crystal & space group & method & remark & formation energy [eV atom⁻¹] \\
\hline
LuCr₂AlO₆ & R3 & r2SCAN meta-GGA & - & -2.94 \\
Ge₃Se₂S & Amm2 & r2SCAN+rVV10 & - & -0.15 \\
Mn3CoIn4 & P4/mmm & DFT (PBEsol) & - & 0.20 \\
LaMnTiGe2 & I-4m2 & MS-PBEl & doubtful: it includes the strain energy of another functional's geometry & -0.64 \\
BaPbF6 & R-3 & PET-MAD-S 1.6+D3(BJ) (machine-learned potential) & - & -3.02 \\
Cr₃Se₄ & R-3 & MACE-MPA-0 (machine-learned potential) & - & -0.44 \\
YAl₅As₅Se & P1 & DFT-LDA & doubtful: it includes the strain energy of another functional's geometry & -0.51 \\
SnPtSSe₃ & Pm & r2SCAN+D3(BJ) & - & -0.48 \\
HgZnSSe & P63mc & r2SCAN meta-GGA & - & -0.53 \\
BaGe₃S₄ & Cmmm & r2SCAN meta-GGA & - & -0.59 \\
BaCa₃Se₄ & Imma & PET-OMAD-S (machine-learned potential) & - & -1.98 \\
Mg₃Pb₃Se₂Te₄ & P3m1 & MACE-MPA-0 (machine-learned potential) & - & -0.66 \\